Within r²SCAN, cotunnite (lead chloride) is found to have an orientationally averaged effective hole mass (harmonic average) of 1.936 m₀.

Within GGA-PBEsol, BiAlO$_3$ in R3m, #160 (biaxial ε$_∥$ = +0.5%, (0001) plane) is found to have an orientationally averaged effective hole mass (harmonic average) of 1.380 m₀, a strain energy E$_s$ of 0.504 meV/atom and an average in-plane stress (tensile positive) of 1.852 GPa.

ordered PbZnSe$_{0.5}$S$_{0.5}$Te in P3m1, #156 was studied in GGA-PBEsol, where its orientationally averaged effective hole mass (harmonic average) equals 0.487 m₀.

Al$_6$PAs$_3$Sb$_2$ in P3m1, #156 was studied in optB88-vdW, where its orientationally averaged effective hole mass (harmonic average) equals 0.272 m₀.

Within GGA-PBE, ordered Ge$_{1.5}$Si$_{1.5}$N$_4$ in Cc, #9 (remark: doubtful) is found to have an orientationally averaged effective hole mass (harmonic average) of 1.393 m₀.

Within GGA-PBE, HfZr$_2$SnSe$_8$ in I$\bar{4}$, #82 is found to have an orientationally averaged effective hole mass (harmonic average) of 0.376 m₀.

Within GGA-PBE, Sn4S7Se in R3m (remark: doubtful) is found to have an orientationally averaged effective hole mass (harmonic average) of 1.014 m₀.

Within GGA-PBEsol, TiWO$_5$ in I4mm, #107 (remark: doubtful) is found to have an orientationally averaged effective hole mass (harmonic average) of 1.416 m₀.

Zn$_3$GeO$_4$ in R3m, #160 was studied in rev-vdW-DF2 (remark: doubtful: the gap is so narrow that the bands may be inverted), where its orientationally averaged effective hole mass (harmonic average) equals 5.115 m₀.

hafnium oxide (HfO$_2$) in Pca2$_1$, #29 (biaxial ε$_∥$ = -1.5%, (001) plane) was studied in GGA-PBE, where its orientationally averaged effective hole mass (harmonic average) equals 2.012 m₀, its strain energy E$_s$ equals 7.715 meV/atom and its average in-plane stress (tensile positive) equals -7.165 GPa.

cubic ZrO2 in Fm-3m was studied in BLYP, where its orientationally averaged effective hole mass (harmonic average) equals 0.714 m₀.

ZrSi$_2$O$_6$ in C222, #21 (+4.5% [001]/[100] shear strain) was studied in GGA-PBE (remark: doubtful), where its orientationally averaged effective hole mass (harmonic average) equals 3.402 m₀.

Within PBE+U, Zr2HfSiO8 in I-4 is found to have an orientationally averaged effective hole mass (harmonic average) of 2.181 m₀.

Within DFT-LDA, ordered SrHf$_{0.5}$Zr$_{0.5}$O$_3$ in P2$_1$/c, #14 (biaxial ε$_∥$ = +1.6%, (001) plane) (remark: doubtful) is found to have an orientationally averaged effective hole mass (harmonic average) of 6.364 m₀.

Within DFT-LDA, 1T-hafnium diselenide (biaxial ε$_∥$ = +3%, (0001) plane) (remark: doubtful: the gap is so narrow that the bands may be inverted) is found to have an orientationally averaged effective hole mass (harmonic average) of 0.398 m₀.

Within GGA-PBEsol, WSnO$_4$ in Pnna, #52 (biaxial ε$_∥$ = +1.2%, (010) plane) (remark: doubtful) is found to have an orientationally averaged effective hole mass (harmonic average) of 2.193 m₀.